Calculated properties

| formula | space group | method | remark | ΔEf [eV atom⁻¹] |
|---|---|---|---|---|
| monoclinic HfZrTiS6 | Cm | LDA | doubtful: it includes the strain energy of another functional's geometry | -1.58 |